DFT results

Q: What does DFT-r2SCAN give for orthorhombic SrCu2Si (Cmcm)?
A: The interband ε2 at 0.5 eV is 44, the interband ε2 at 0.75 eV is 21, the interband ε2 at 1 eV is 14, the interband ε2 at 1.25 eV is 12, the interband ε2 at 1.5 eV is 13 and the interband ε2 at 2 eV is 12.

Q: What does DFT-r2SCAN give for La2Pd3PtAl2 (P3m1)?
A: The interband ε2 at 3 eV is 11 and the interband ε2 at 5 eV is 7.0.

Task: estimate the DFT-r2SCAN result for orthorhombic Ni3Cu3Al2 (Pmmm).
Answer: interband ε2 at 0.5 eV 100, interband ε2 at 0.75 eV 66, interband ε2 at 1 eV 43, interband ε2 at 1.25 eV 34, interband ε2 at 1.5 eV 26 and interband ε2 at 2 eV 15

Q: What does DFT-r2SCAN give for FeCo3 (I4/mmm)?
A: The interband ε2 at 0.5 eV is 33, the interband ε2 at 0.75 eV is 28, the interband ε2 at 1 eV is 29, the interband ε2 at 1.25 eV is 25, the interband ε2 at 1.5 eV is 23 and the interband ε2 at 2 eV is 24.

Task: estimate the DFT-r2SCAN result for monoclinic SrMgAl (C2/m).
Answer: interband ε2 at 0.5 eV 38, interband ε2 at 0.75 eV 36, interband ε2 at 1 eV 29, interband ε2 at 1.25 eV 28, interband ε2 at 1.5 eV 25 and interband ε2 at 2 eV 18

Q: What does DFT-r2SCAN give for orthorhombic Ru6Ga5Al (Cmmm)?
A: The interband ε2 at 0.5 eV is 33, the interband ε2 at 0.75 eV is 10, the interband ε2 at 1 eV is 5.1, the interband ε2 at 1.25 eV is 2.8, the interband ε2 at 1.5 eV is 1.8 and the interband ε2 at 2 eV is 3.4.

Q: What does DFT-r2SCAN give for MgZn2Ga5 (Immm)?
A: The interband ε2 at 3 eV is 12 and the interband ε2 at 5 eV is 2.2.

Task: estimate the DFT-r2SCAN result for Ti2SnC MAX phase (P63/mmc).
Answer: interband ε2 at 3 eV 14 and interband ε2 at 5 eV 12

Q: What does DFT-r2SCAN give for La2Pd3ZnSb4 (P-4m2)?
A: The interband ε2 at 3 eV is 13 and the interband ε2 at 5 eV is 8.9.

Task: estimate the DFT-r2SCAN result for CuAg4Au4 (I4/mmm).
Answer: interband ε2 at 3 eV 5.1 and interband ε2 at 5 eV 4.5

Task: estimate the DFT-r2SCAN result for tetragonal SrMg6Cu2 (P4/mmm).
Answer: interband ε2 at 0.5 eV 101, interband ε2 at 0.75 eV 47, interband ε2 at 1 eV 38, interband ε2 at 1.25 eV 19, interband ε2 at 1.5 eV 14 and interband ε2 at 2 eV 11

Task: estimate the DFT-r2SCAN result for BaAu4Al (C2/m).
Answer: interband ε2 at 3 eV 8.4 and interband ε2 at 5 eV 4.8